formula	system	functional	remark	in-plane infrared intensity Ix + Iy per cell [km/mol]
a-SiO₂ terminated by OH at an areal density of 4.1 nm⁻²	band of the O-H stretch of hydrogen-bonded OH bonded to Si (the 2nd highest in wavenumber of 3 such; one mode per cell) at the reacting site after the step O-H* + SiMe3(OEt) → O-SiMe2(OEt)* + CH4, cell area 1.5 nm²	GGA-PBEsol	not checked against measurements; one small patch, and a learned potential made the glass; the product may have lower forms; rough, from few k-points	1000